{"formula": "ordered Mo0.75W0.25S2", "sg": "Imm2", "case": "+1.5% strain along [100], no Poisson relaxation", "xc": "GFN1-xTB (tight binding)", "remark": "doubtful: it relaxed to a cell whose proportions differ from the given one's by over 8%", "effective mass of electrons [m₀]": 0.81}
{"formula": "Mg5Zn2O7", "sg": "R-3m", "case": "-2.25% strain applied along the [11-20] axis", "xc": "DFT-PBEsol", "effective mass of electrons [m₀]": 0.33}
{"formula": "ε-Lu2S3", "xc": "optB88-vdW", "effective mass of electrons [m₀]": 0.87}
{"formula": "ordered Cd0.25Zn0.75S0.5Te0.5", "sg": "Cmm2", "xc": "DFT-PBE", "effective mass of electrons [m₀]": 0.09}
{"formula": "HfZr3O8", "sg": "Pmmm", "xc": "DFT-PBE", "effective mass of electrons [m₀]": 0.85}
{"formula": "SnSiO4", "sg": "P-421m", "xc": "optB88-vdW", "effective mass of electrons [m₀]": 0.29}
{"formula": "SrPbTi2O6", "sg": "Pmm2", "case": "(010) biaxial strain, ε = -0.75%", "xc": "DFT-PBEsol", "remark": "doubtful", "effective mass of electrons [m₀]": 0.65}
{"formula": "NaBa2Ta3O10", "sg": "P4/mmm", "xc": "DFT-PBE", "effective mass of electrons [m₀]": 0.42}
{"formula": "Zr3Ge3N8", "sg": "R3", "xc": "vdW-DF-C09", "remark": "doubtful: it relaxed to a cell whose proportions differ from the given one's by over 8%", "effective mass of electrons [m₀]": 1.39}
{"formula": "BiTaF8", "sg": "Cmmm", "case": "under 1.5 GPa pressure", "xc": "PBE+D3(BJ)", "remark": "doubtful", "effective mass of electrons [m₀]": 1.15}
{"formula": "ordered MgSn0.5Si0.5N2", "sg": "C2", "case": "(001) biaxial strain, ε = +2.4%", "xc": "DFT-r2SCAN", "effective mass of electrons [m₀]": 0.27}
{"formula": "ordered SnGeTe2.25S0.75", "sg": "P1", "case": "-1.5% strain applied along the [100] axis", "xc": "DFT (LDA)", "remark": "doubtful: the gap is so narrow that the bands may be inverted", "effective mass of electrons [m₀]": 0.26}
{"formula": "ordered Ba0.5Ca0.5TiO3", "sg": "Amm2", "case": "-1.5% (001) biaxial strain, out-of-plane dimension fixed", "xc": "DFT (LDA)", "effective mass of electrons [m₀]": 0.60}
{"formula": "Ba2AlTaO6", "sg": "P4/mmm", "xc": "DFT-PBEsol", "remark": "doubtful", "effective mass of electrons [m₀]": 0.41}
{"formula": "BaFCl", "sg": "P4/nmm", "case": "(100) biaxial strain, ε = -1.5%", "xc": "PBEsol+D3", "effective mass of electrons [m₀]": 0.52}
{"formula": "Ag3PO4", "sg": "C2/c", "case": "(010) biaxial strain, ε = -2%", "xc": "DFT (LDA)", "effective mass of electrons [m₀]": 0.60}